First-principles data

Sr₂IrPt₃As₄ in P4̄m2 by DFT (r2SCAN) => average QTAIM charge of Sr 1.44 e, average QTAIM charge of Ir -0.55 e, average QTAIM charge of Pt -0.73 e, average QTAIM charge of As -0.04 e
Ba2NpTiO6 in Fm-3m by r2SCAN+U => average QTAIM charge of Ba 1.58 e, average QTAIM charge of Np 2.44 e, average QTAIM charge of Ti 2.39 e, average QTAIM charge of O -1.33 e
Y2Ir4SnGe3 in P-4m2 by DFT (r2SCAN) => average QTAIM charge of Y 1.84 e, average QTAIM charge of Ir -1.27 e, average QTAIM charge of Sn 0.66 e, average QTAIM charge of Ge 0.24 e
post-perovskite CaPtO₃ by DFT (r2SCAN) => average QTAIM charge of Ca 1.59 e, average QTAIM charge of Pt 1.55 e, average QTAIM charge of O -1.05 e
Ba₂GaSi₃ in Fmmm by DFT (r2SCAN) => average QTAIM charge of Ba 1.13 e, average QTAIM charge of Ga -0.34 e, average QTAIM charge of Si -0.64 e
LaRhBi2 in I4/mmm by r2SCAN+rVV10 => average QTAIM charge of La 1.50 e, average QTAIM charge of Rh -0.71 e, average QTAIM charge of Bi -0.39 e
La2Ir2Zn3 in C2/m by DFT (r2SCAN) => average QTAIM charge of La 1.41 e, average QTAIM charge of Ir -1.41 e, average QTAIM charge of Zn 0.00 e
Co₃O₄ in Fd3̄m by r2SCAN+U => average QTAIM charge of Co 1.47 e, average QTAIM charge of O -1.10 e
TaV₅Mo₆ in Immm by DFT (r2SCAN) => average QTAIM charge of Ta 0.41 e, average QTAIM charge of V 0.66 e, average QTAIM charge of Mo -0.62 e
CrAs in P6₃/mmc by DFT (r2SCAN) => average QTAIM charge of Cr 0.98 e, average QTAIM charge of As -0.98 e
Ti6In2N in I4/mmm by DFT (r2SCAN) => average QTAIM charge of Ti 0.86 e, average QTAIM charge of In -1.58 e, average QTAIM charge of N -2.01 e
Ga2Se3 in C2/m by r2SCAN+rVV10 => average QTAIM charge of Ga 1.08 e, average QTAIM charge of Se -0.72 e
CaFeO₃ in Imma by r2SCAN+U => average QTAIM charge of Ca 1.62 e, average QTAIM charge of Fe 1.98 e, average QTAIM charge of O -1.20 e
Cr₂PSe₆ in P3̄1m by r2SCAN+rVV10 => average QTAIM charge of Cr 1.21 e, average QTAIM charge of P 0.55 e, average QTAIM charge of Se -0.50 e
Zr₅Mn in C2/m by DFT (r2SCAN) => average QTAIM charge of Zr 0.23 e, average QTAIM charge of Mn -1.16 e
Zr3Ag4Zn2 in Cccm by DFT (r2SCAN) => average QTAIM charge of Zr 1.17 e, average QTAIM charge of Ag -0.72 e, average QTAIM charge of Zn -0.31 e